formula & space group & case & functional & result \\
\hline
orthorhombic Al1 As1 Ga1 N1 & Pmc21, no. 26 & - & DFT-PBE & formation energy -0.43 eV/atom \\
WSiO4 & I-4m2 & Al substituting for W, 1 in 4 & DFT-PBE & net spin moment of the cell 1 μB \\
GaAlInP3 & P3m1 & (11-20) surface, 5.9 Å film & DFT-HSE06 & theoretical band gap 1.19 eV \\
monoclinic Hf4 Se10 Zr1 & C2/m, no. 12 & 2D form, 1-layer slab & r2SCAN+D3(BJ) & ionization energy 5.91 eV \\